With r2SCAN+rVV10, we obtain for NaScGe2Cl8 (P-1) an electron mass (at 2° from [110]) of 0.85 m_e, an electron mass (at 15° from [1−10]) of 1.5 m_e and an electron mass (at 14° from the normal to the ab plane) of 9.4 m_e. Calculations on Li3LaY2Te6 (C2/m) with r2SCAN+rVV10 yield an electron mass (at 4° from the normal to the ab plane) of 0.48 m_e and an electron mass (across that direction) of 0.41 m_e. With r2SCAN+rVV10, we obtain for CdAsCl (P2_1/m) an electron mass (along b) of 0.14 m_e, an electron mass (at 2° from the normal to the ab plane) of 0.28 m_e and an electron mass (at 2° from a) of 0.78 m_e. With r2SCAN+rVV10, we obtain for Ba2CuO2Br (R-3m) an electron mass (in the ab plane) of 0.85 m_e and an electron mass (along c) of 2.4 m_e. Calculations on RaSbO2Br (Cmcm) with DFT (r2SCAN) yield an electron mass (along c) of 0.50 m_e, an electron mass (along a) of 0.90 m_e and an electron mass (along b) of 1.5 m_e. With r2SCAN+U+rVV10, we obtain for Ti2I3Br3 (P-62m) an electron mass (in the ab plane) of 11 m_e and an electron mass (along c) of 2.8 m_e. Calculations on NaLiTi2O4 (P1) with r2SCAN+U yield an electron mass (along a) of 0.86 m_e, an electron mass (at 11° from [01−1]) of 1.6 m_e and an electron mass (at 9° from [011]) of 4.0 m_e. Calculations on NaYbMnO3 (Cmcm) with r2SCAN+U yield an electron mass (along a) of 36 m_e and an electron mass (along c) of 40 m_e. With r2SCAN+rVV10, we obtain for AgSeH (Aem2) an electron mass (along c) of 0.22 m_e, an electron mass (along a) of 0.52 m_e and an electron mass (along b) of 0.58 m_e. Calculations on Sr2RhF8 (C2/m) with DFT (r2SCAN) yield an electron mass (along a) of 32 m_e. With r2SCAN+rVV10, we obtain for NdSBr (P2_1/c) an electron mass (at 2° from c) of 0.46 m_e, an electron mass (along b) of 1.9 m_e and an electron mass (at 2° from the normal to the bc plane) of 3.4 m_e. Calculations on CsHgF4 (C2/c) with DFT (r2SCAN) yield an electron mass (along c) of 3.3 m_e and an electron mass (along b) of 5.4 m_e. Calculations on C10H7NO2 (P-1) with r2SCAN+rVV10 yield an electron mass (at 13° from a) of 3.6 m_e, an electron mass (at 23° from the normal to the ac plane) of 6.8 m_e and an electron mass (at 16° from the normal to the ab plane) of 12 m_e. With r2SCAN+rVV10, we obtain for AgHgBr3 (Cmc2_1) an electron mass (along c) of 0.34 m_e, an electron mass (along a) of 0.40 m_e and an electron mass (along b) of 0.41 m_e. Calculations on HgNiO2 (R-3m) with r2SCAN+U yield an electron mass (in the ab plane) of 0.76 m_e and an electron mass (along c) of 0.35 m_e. With r2SCAN+rVV10, we obtain for Ba4Np3S10 (I4/mmm) an electron mass (in the ab plane) of 3.3 m_e and an electron mass (along c) of 14 m_e.